Computed values

Calculations on thermal ALD of Mo on Mo(110) from MoO2I2, then CH3CH2OH (doses: 10 Pa for 2 s then 100 Pa for 10 s, with 5 s purges) with a mean-field microkinetic model on rev-vdW-DF2 (worse than guessing on published processes) (remark: this model missed its lab check; saturation is unsure, as dense layers rebuild the surface; no growth of Mo; that may be false, as this functional puts deposition too far uphill) yield a net Mo growth per cycle (100 °C) of 0.00 atoms/nm² and a net Mo growth per cycle (300 °C) of 0.00 atoms/nm².
Calculations on the band of the wag of NH2 bonded to Hf and Si (one mode per cell) at the reacting site after the step N-H* + HfCl4 → N-HfCl3* + HCl on Si(100)-(2×1), with one NH2 and one H on each dimer, and every NH2 on the same side of the row (1.2 nm² cell) with rev-vdW-DF2 (remark: not checked against measurements; the product may have lower forms) yield an infrared intensity (per cell, field normal to the surface) of 16 km/mol.
Calculations on a free-standing (101) film of 6 cation layers cut from rutile (P42/mnm) SnO2 (bare) with r2SCAN+rVV10 (remark: not checked against measurements) yield a mean bond length in cation layer 1 (counted from the surface, mean of both faces) of 2.041 Å, a mean bond length in cation layer 2 (counted from the surface, mean of both faces) of 2.061 Å and a mean bond length in cation layer 3 (counted from the surface, mean of both faces) of 2.062 Å.
With PBEsol on r2SCAN geometries, we obtain for Zn dissolved in tantalum disilicide in P6222, hexagonal (element-rich limits at μi = μi(pure element) or where a vacancy formation energy reaches zero, other compounds neglected) (remark: not checked against measurements) an equilibrium activation energy of diffusion as an interstitial, from its most stable site (Ta-rich) of 4.80 eV and an equilibrium activation energy of diffusion as an interstitial, from its most stable site (Si-rich) of 3.92 eV.